{"compound": "trigonal CaCu2P2Sr", "space_group": "P-3m1, no. 164", "system": "neutral antisite Ca on the Cu sublattice (CaCu), pure-element reservoirs, 24-atom supercell", "method": "PET-OMat-S (machine-learned potential)", "defect formation enthalpy ΔHf [eV]": 1.5}
{"compound": "trigonal As2Ge2Te5", "space_group": "P-3m1, no. 164", "system": "Bi at the As position (BiAs), substituted fraction x = 1/8", "method": "HSE06", "calculated maximum gap around the Fermi energy [eV]": 0.534, "calculated highest occupied to lowest unoccupied eigenvalue gap [eV]": 0.534}
{"compound": "tetragonal IrPt", "space_group": "P4/nmm, no. 129", "system": "(100) surface plane, thickness t = 9.6 Å", "method": "HSE06", "WF [eV]": 5.1}
{"compound": "Sc2AuAl3", "space_group": "R-3m", "system": "neutral C interstitial, 24-atom cell, from the pure elements", "method": "r2SCAN", "defect formation enthalpy ΔHf [eV]": 1.3}
{"compound": "tetragonal Cu3Ni", "space_group": "P4/mmm, no. 123", "system": "(110) surface plane, thickness t = 3.5 Å", "method": "r2SCAN+rVV10", "magnetic moment per atom [Bohr magnetons per atom]": 0.2}
{"compound": "AuCu3-type Al3U", "system": "(111) surface plane, thickness t = 12.2 Å", "method": "r2SCAN", "remark": "not the ground state", "maximum local spin moment [μB]": 2.548}
{"compound": "trigonal Mo3Se2Te6Ti", "space_group": "P3m1, no. 156", "system": "neutral Te vacancy (VTe) (site 3 of 6), 36-site supercell", "method": "MGGAC", "electronic density of states near the Fermi level (within about 0.4 eV) [states/eV per atom]": 0.324}
{"compound": "tetragonal PdTe4Y5", "space_group": "I4/m, no. 87", "system": "(110) surface plane, thickness t = 13.4 Å", "method": "PBEsol", "surface energy per unit area [J/m2]": 0.6}